Calculated properties

* berndtite (stannic sulfide) in P-3m1, No. 164, two-dimensional structure, 1-layer slab: HSE06 hybrid DFT CBM depth below vacuum 4.96 eV; vs experiment: SnS2 (P-3m1): electron affinity = 4.24 eV
* boron nitride in P-6m2, No. 187, two-dimensional structure, 3-layer: PBE0@PBE CBM depth below vacuum 0.52 eV; vs experiment: BN (cubic, F-43m): electron affinity = -0.3 eV
* ordered Sc0.5Al0.5N in P4/mmm, No. 123, (110) surface, 4.3 Å thick film: GGA-PBE CBM depth below vacuum 2.51 eV
* NaCl-type barium monosulfide, (110) surface, 6.8 Å thick film: PBEsol+D3(BJ) CBM depth below vacuum 2.32 eV; vs experiment: BaS (cubic, Fm-3m): electron affinity = 0.84 eV (800 K)
* rutile magnesium difluoride, (110) surface, 13.1 Å thick film: PBE0 CBM depth below vacuum 1.98 eV
* ZrMoN2 in P-6m2, No. 187, (11-20) surface, 4.5 Å thick film: r2SCAN meta-GGA CBM depth below vacuum 3.36 eV
* MoSSe in Cm, sheet, 1 layer: r2SCAN+D3(BJ) CBM depth below vacuum 4.15 eV
* PbCdS2 in R-3m, No. 166, (10-10) surface, 3.5 Å thick film: GGA-PBEsol CBM depth below vacuum 3.76 eV
* H4NF in P63mc, (10-10) surface, 7.5 Å film: r2SCAN meta-GGA CBM depth below vacuum 0.66 eV
* chalcopyrite copper indium selenide, (110) surface, 4.1 Å thick film: GGA-PBEsol CBM depth below vacuum 4.04 eV; vs experiment: CuInSe2 (chalcopyrite, I-42d): electron affinity = 4.6 eV (p-type)
* Ba2PCl in R-3m, (11-20) surface, 4.6 Å film: GGA-PBEsol CBM depth below vacuum 1.64 eV
* ordered Hf0.5Ti0.5O2 in P21/m, No. 11, (010) surface, 3.6 Å thick film: GGA-PBE CBM depth below vacuum 4.04 eV
* Al2NP in P3m1, No. 156, (11-20) surface, 7.0 Å thick film: GGA-PBE CBM depth below vacuum 3.79 eV
* Al4Te2SeS, two-dimensional structure: GGA-PBEsol (remark: doubtful) CBM depth below vacuum 3.83 eV
* In3AlGa2Se4Te2, two-dimensional structure: GGA-PBEsol (remark: doubtful) CBM depth below vacuum 3.88 eV
* Bi2Sb2SeTe5 in Pm, No. 6, two-dimensional structure, 1-layer slab: HSE06@PBE (remark: doubtful) CBM depth below vacuum 4.23 eV